| compound | symmetry | system | method | remark | result |
|---|---|---|---|---|---|
| MgSc₂S₄ | No. 166 | - | rev-vdW-DF2 | without LO-TO splitting | top optical phonon 460 cm⁻¹ |
| α-KrF₂ | - | under 2 GPa | rVV10 | - | mean electron mass 0.88 electron masses |
| Pt2Ni3 | I4/mmm | - | r²SCAN | - | density of states within about 0.2 eV of the Fermi level 1.083 states/eV per atom; spin polarisation near the Fermi level -67.61 %; shear modulus (Hill average) 94.41 GPa; Young's modulus (Hill average) 249.0 GPa; elastic constant C11 366.2 GPa; elastic constant C12 156.4 GPa |
| Ag₇Au | No. 12 | - | SevenNet-0 (machine-learned potential) | - | lowest optical phonon at the zone centre (negative if imaginary) 41.80 cm⁻¹ |